Calculated properties

Crystal	Space group	Case	Theory	Smallest-magnitude principal value of the ¹H hyperfine tensor [MHz]	Middle principal ¹H HFC value by magnitude [MHz]	¹H HFC Azz (principal value of largest magnitude) [MHz]
α-quartz SiO2	P3221	Sn on Si's site next to interstitial H, charge 0, spin 1/2, about C1 symmetry, nucleus: H with 1 O at 0.97 Å, part of the defect, 2.72 Å from the atom with the most spin	HSE	-0.79	-1.93	3.48